compound & method & remark & through-plane migration barrier across the sheet from the deepest site [eV] \\
\hline
single Pt atom on freestanding pristine monolayer HfSe$_{2}$ in the 1T phase & RPBE on r2SCAN+rVV10 geometries & not checked against measurements & 1.49 \\
Sc adatom on a free-standing 1H-MoSe$_{2}$ monolayer with two neighbouring V_Se2 column vacancies, top and bottom Se missing in each & HSE06+rVV10 on r2SCAN+rVV10 geometries & not checked against measurements; assumes that the spin changes freely; leaving the opening costs more & 1.05 \\
one silver atom on an unsupported, defect-free monolayer of InSe & RPBE on r2SCAN+rVV10 geometries & not checked against measurements & 0.82 \\
one hafnium atom on an unsupported 1T-phase SnS$_{2}$ monolayer with one sulfur vacancy on the upper side & rev-vdW-DF2 on r2SCAN+rVV10 geometries & not checked against measurements; may not be converged; the highest hop lies on one face, not in the crossing; a lower state that displaces an atom of the sheet isn't counted & 2.79 \\